Simulation summary

DFT-HSE06 predicts that Tc on Ti's site in rutile TiO2 [P42/mnm] (charge 0, spin 3/2, about D2h symmetry, nucleus: Ti with 6 O at 1.92 to 1.99 Å, 3.57 Å from the atom with the most spin, mean of 4 alike) has a Voronoi spin population of the atom of 0.015 electrons, a net s-electron spin within the atom's projector augmented-wave sphere of 0.001 electrons, a PAW-sphere p spin population of the atom of 0.001 electrons and a d-projected spin magnetization within the atom's PAW sphere of 0.015 electrons.
one-shot HSE06 on r²SCAN+rVV10 orbitals and geometries predicts that a free-standing (101) film of 5 cation layers cut from tetragonal (P42/nmc) HfO2 (indexed on a 3.6 × 3.6 × 5.2 Å cell, with 1 NH3 taken up on each face per 45 Å² cell) (remark: not checked against measurements; the bare film is only metastable; it may have no barrier to the lower form; only metastable) has a ΔE_ads per NH₃ vs. the bare slab (exothermic if negative) of -1.218 eV.
HISS gives Co substituting for La in A-lanthanum oxide (spin state with total moment 5 μB for defect charge +1 and 4 μB for defect charge 0) (remark: such values missed their lab check) an Eem for electron capture at q = +1 (vertical, if radiative) of 3.66 eV.
DFT-PBEsol predicts that the band of the C-C stretch of CH bonded to two C and Hf (mixed with the bend of CH bonded to two C and Hf; 2 modes per cell) at the reacting site after the step O-H* + HfCp(NMe2)3 → O-Hf(C5H5)(NMe2)2* + HNMe2 on α-cristobalite SiO2(101) with 4.9 single silanols per nm² (1.6 nm² cell) (remark: not checked against measurements; the product may have lower forms; rough, from few k-points) has an IIR per cell (in-plane, x + y) of 1.9 km/mol.
r²SCAN molecular dynamics predicts that the O primary knock-on atom (PKA) in InGaZnO₄ (IGZO) (layered, ordered Ga/Zn sites, lattice constants b < a < c, 2 Ga + 2 Zn neighbours, 182 atoms, T = 0 K, PKA direction [0.73 1 0.09], 38° from the nearest bond direction, impact parameter 0.5 Å on the O atom 3.2 Å along the path, single run with E_PKA = 15.7 eV) (remark: may be off, as a trajectory didn't conserve energy well; may depend on the k-points and the cell's size) has a potential energy relative to the perfect crystal at 28.78 fs of 11.42 eV, a potential energy relative to the perfect crystal at 42.28 fs of 9.22 eV, a potential energy relative to the perfect crystal at 63.67 fs of 10.78 eV, a potential energy relative to the perfect crystal at 95.78 fs of 12.10 eV, a potential energy relative to the perfect crystal at 140.77 fs of 10.40 eV and a potential energy relative to the perfect crystal at 208.27 fs of 9.63 eV.
DFT-HSE06 predicts that Li substituting for Ga neighboring S substituting for O in β-gallium oxide (charge +1, spin 1/2, on the Ga site with 4 O at a mean 1.84 Å and the O site with 3 Ga at a mean 1.91 Å, about C1 symmetry, nucleus: O with 1 Li at 1.79 Å and 2 Ga at 1.79 to 1.84 Å, 2.78 Å from the atom with the most spin) (remark: this charge is never the stable one) has a ¹⁷O isotropic hyperfine coupling constant of -8.65 MHz, a ¹⁷O anisotropic HFCC A_aniso (A∥ = A_iso + 2A_aniso) of -5.31 MHz, a quadrupolar coupling constant χ of oxygen-17 of -5.74 MHz, an electric field gradient asymmetry parameter of 0.64, a Voronoi spin population of the atom of 0.031 electrons and a net s-electron spin within the atom's projector augmented-wave sphere of 0.001 electrons.
r²SCAN + transition-state theory with a kT/h prefactor predicts that V_O near the Al₂O₃/Al₀.₂₅Ga₀.₇₅N(0001) interface (1.1 Å into the amorphous Al2O3 from interface 1, the Ga face, (0001), of Al0.25Ga0.75N against Al2O3, total charge +2, reaction: H in the O vacancy + H on a nearby anion → the vacancy + H2) (remark: one path at one site in one model; not checked against measurements) has a decadic logarithm of the ZPVE-corrected rate constant of the reverse reaction in s⁻¹ at 125 °C of 10.1 and a decadic logarithm of the ZPVE-corrected rate constant of the reverse reaction in s⁻¹ at 400 °C of 11.5.
DFT-r2SCAN predicts that Be substituting for Ga neighboring In substituting for Ga in wurtzite gallium nitride [No. 186] (charge -1, atom: Be with 4 N at 1.78 to 1.85 Å, part of the defect) has a ground-state q_Bader(Be) of 1.71 e.
r²SCAN+rVV10 gives the reaction Si-O + HBr → Si-Br + H-O of one molecule with one Si-O bond in OH-containing amorphous SiO₂ (OH/Si molar ratio 1/6, cell composition Si₃₆O₇₅H₆) (precursor state, intact molecule beside a representative 1.59 Å bond in a 172° Si–O–Si bridge, target Si bound to 4 O, departing O to 2 Si) (remark: the glass is a bond-switching model) a d(Si–O) between the attacked and leaving atoms of 1.59 Å, an internuclear distance r between the attacked silicon and the bromine of the attacking molecule of 3.80 Å, a d(Br_molecule–H_transferred) of 1.44 Å and an O···H distance (leaving atom to transferred atom) of 2.53 Å.
binary-encounter-Bethe (BEB) theory on G0W0 levels//ωB97X-D3(BJ) gives gaseous GeHF3 (name: trifluorogermane) (remark: not checked against measurements) a 200 eV total electron ionisation (EI) cross-section of 5.76 Å², a 500 eV total electron ionisation (EI) cross-section of 3.76 Å² and a 1000 eV total electron ionisation (EI) cross-section of 2.38 Å².
HISS predicts that a near-interface V_Ge for HfO₂/SiO₂ on Si₀.₇₅Ge₀.₂₅(001) with the in-plane lattice constant of Si (4.5 Å into the Si0.75Ge0.25 from interface 4, the lower (001) face of Si0.75Ge0.25 against SiO2, at a site bonded to 1 Ge + 3 Si, Fermi level at the VBM of Si0.75Ge0.25, against Ge) (remark: one site in one model; a nearby site is lower; a lower state of another sort isn't counted; not checked against measurements) has a formation energy (q = 0) of 4.39 eV.
rev-vdW-DF2 on r²SCAN+rVV10 geometries predicts that the reaction Y-O + NH3 → Y-NH2 + H-O of one molecule with one Y-O bond in Y₂O₃ in the amorphous state (lowest among the bonds of this kind examined) (remark: the same calculation in r2SCAN+rVV10 missed its lab check on reaction energies; a learned potential made the glass; the search is unsure in glasses with a metal; includes a lasting rearrangement of the glass) has a reaction energy ΔE referenced to the isolated molecule and the bare glass, negative if favorable of -0.38 eV.